{"compound": "tetragonal TiZrCN", "space_group": "P4mm", "method": "SCAN", "formation energy [eV per atom]": -1.48}